compound	system	functional	remark	harmonic vibrational frequency [cm⁻¹]
Q³ α-cristobalite SiO2(101) surface (4.9 SiOH nm⁻²)	gain peak (mostly the O-H stretch of OH bonded to Si) in the infrared difference spectrum (after less before, reacting groups only, field normal to the surface, 20 cm-1 line width) of the step Mg-O-H* + HfCl4 → Mg-O-HfCl3* + HCl (earlier: MgCp2 binds at O-H and loses Cp as CpH, then H2O replaces the grafted group's Cp with OH, releasing CpH), slab model with a cell area of 1.6 nm²	r²SCAN+rVV10	such values missed their lab check in r2SCAN+rVV10; other bonds also changed, which the equation doesn't show; the product may have lower forms	3840
β-phase Si3N4 (0001) surface with areal densities of 6.0 NH2/nm² and 6.0 NH/nm²	band of the Si-N stretch of NH2 bonded to Si (mixed with the rock of CH3 bonded to Si; one mode per cell) at the reacting site after the step N-H* + SiMe3Cl → N-SiMe3* + HCl, slab model with a cell area of 1.5 nm²	rev-vdW-DF2	such values missed their lab check in r2SCAN+rVV10; the product may have lower forms	834